Q: What does rSCAN give for WSnS4 [P3m1] (remark: doubtful: it includes the strain energy of another functional's geometry)?
A: The enthalpy of formation is -0.45 eV atom⁻¹.

Q: What does DFT (PBEsol) give for monoclinic GaAlO₃?
A: The enthalpy of formation is -2.55 eV atom⁻¹.